Computed values

[PET-OMAD-S (machine-learned potential)] monoclinic PbSiGe2 (space group Cm): volume = 26 Å³/atom